DFT results

crystal  symmetry  case  theory  electronic DOS in a window of about ±0.2 eV centered on the Fermi energy [states/eV per atom]  ⟨v_F⟩ [10⁵ m/s]  Drude ħω_p (rms average over x, y and z) [eV]  direction-averaged ρλ [10⁻¹⁶ Ω m²]  strain energy [meV per atom]  ⟨σ_∥⟩ (tension positive) [GPa]
B2 RuGa  Pm-3m, cubic  biaxially strained by +2% in the (110) plane  PBEsol  0.927  4.649  7.428  5.715  12.49  7.137